DFT results

Formula	Symmetry	Case	Method	Remark	Result
gas-phase dissociation TeMe(CF3) → TeMe + CF3	-	-	r²SCAN-D4//ωB97X-D3(BJ)	not checked against measurements	bond dissociation energy at 0 K 2.09 eV
α-Al₂O₃	-	substitutional Zr impurity at the Al site, charge -1, spin 1, about C3 symmetry, nucleus: O with 3 Al at 1.78 to 1.91 Å and 1 Zr at 2.12 Å, 2.12 Å from the atom with the most spin, mean of 3 alike	hybrid DFT (HSE06)	-	principal ¹⁷O hyperfine value (smallest in size) 1.26 MHz; principal ¹⁷O hyperfine value (middle in size) -2.40 MHz; principal ¹⁷O hyperfine value (largest in size) 5.72 MHz; core-polarization part of the isotropic ¹⁷O hyperfine coupling 2.03 MHz
single molybdenum adatom on Co(0001) whose surface layer is a quarter Ir	-	-	RPBE	functionals disagree on its spin; the added element's arrangement is assumed	distance to the nearest Co atom (at its lowest site) 2.23 Å; height above the clean surface's outermost atom (at its lowest site) 1.67 Å; Bader charge (at its lowest site) 0.51 e; magnitude of its Hirshfeld spin moment (at its lowest site) 0.84 μB
melt-quenched amorphous InGaZnO₄ (quench rate 270 K/ps)	-	Zn atom (bonded to 4 O at 1.91 to 2.07 Å), quenched structure 2, no defects	DFT (r2SCAN)	such values missed their lab check; a learned potential made the glass; the sign means little, as η is near 1	quadrupole coupling C_Q of ⁶⁷Zn 23.3 MHz; field-gradient asymmetry η 0.98
α-cristobalite SiO₂(101) surface with a single-silanol density of 4.9 nm⁻²	-	reaction O-SiHCl2* + H2O + H2O → O-SiHCl(OH)* + HCl + H2O (co-reactant's ligand exchange; following O-H* + SiHCl3 → O-SiHCl2* + HCl; the grafted Si is bonded to one O of the surface), slab model with a 1.63 nm² lateral cell	ωB97M-V//r²SCAN+rVV10 with a CCSD(T) cluster correction	r2SCAN+rVV10 missed its lab check on barriers; a higher saddle may lie on the way	activation barrier (from the adsorbed state) 0.73 eV; transition-state energy (relative to the separated reactants) -0.45 eV; reverse barrier (from the adsorbed products) 0.65 eV; overall barrier (largest rise from any state to a later one, desorption included) 0.81 eV
dissociation of adsorbed HCN into adsorbed CH and N on Ru(10-15)	-	-	rev-vdW-DF2	not checked against measurements	reaction energy (each species adsorbed separately) -0.43 eV
gas-phase dissociative ionization e⁻ + Si(OMe)(OEt) → Si(OMe) + OEt⁺ (rearranged) + 2 e⁻	-	-	PBE0-D3(BJ)//ωB97X-D3(BJ)	not checked against measurements	thermochemical threshold energy at 0 K 10.90 eV
CaF₂	Fm-3m, no. 225	fluorite structure, uniaxial tension along [100], all other stress components relaxed	RPBE	past the first instability in r2SCAN	true tensile stress (at 42.5% tensile strain) 31.6 GPa; true tensile stress (at 45% tensile strain) 31.8 GPa; true tensile stress (at 47.5% tensile strain) 32.0 GPa; true tensile stress (at 50% tensile strain) 32.0 GPa; true tensile stress (at 52.5% tensile strain) 31.9 GPa; true tensile stress (at 55% tensile strain) 31.7 GPa
the gas-phase dissociative ionization e⁻ + As(CF3) → As + CF3⁺ + 2 e⁻	-	-	ωB97M-V//ωB97X-D3(BJ)	not checked against measurements	thermochemical threshold energy at 0 K 11.32 eV
HfO₂:Ca (Pca2₁, 3.12% cation-site substitution, 1.56% of O sites vacant for charge balance)	-	(001) film, -3% biaxial strain, Hf₃₁CaO₆₃ SQS cell, homogeneous polarization switching with polar and spacer layers interchanged	DFT-PBEsol	not checked against measurements	switching barrier 77.2 meV per formula unit; energy of the reversed state relative to the start, with the dopants left in place 26.4 meV per formula unit; spontaneous polarization (half the charge switched along c) 58.6 μC/cm²
reactant complex of the gas-phase protolysis Pt(acac)2 + HCl → Pt(acac)Cl + Hacac	-	singlet; Hacac: acetylacetone (enol), acac: acetylacetonate	ωB97X-D3(BJ)	-	H-O distance (bond that the reaction forms) 1.98 Å; H-O Mayer bond order (bond that the reaction forms) 0.02
hydroxylated ZrO₂(-111) in the monoclinic phase, with 4.5 bridging OH/nm²	-	reaction Zr(NMe2)4 → Zr(NMe2)3* + NMe2* (Zr(NMe2)4 = tetrakis(dimethylamido)zirconium) at a full inhibitor layer of acetic acid (bound by AcOH + OH* → C2H3O2* + H2O; 4.5 per nm²), less one molecule per cell,, 1.33 nm² surface unit cell, gas-phase pressure of 10 Pa	transition-state theory on optB88-vdW//r²SCAN+rVV10	not checked against measurements; from a constrained structure, not a true saddle; in the adsorbed product the ligand only bridges to the surface; the product can fall back, so it assumes a further step that takes 1 s; with estimated vibrations	log10 of the net rate per site in s⁻¹, ignoring competing reactions (150 °C) -19.1; log10 of the net rate per site in s⁻¹, ignoring competing reactions (250 °C) -19.6; log10 of the net rate per site in s⁻¹, ignoring competing reactions (350 °C) -19.8